Computed values

Crystal, Symmetry, System, Theory, Calculated E_g [eV]
CoAg(11-20) slab, P-6m2, 7.9 Å slab, DFT-LDA, 0.00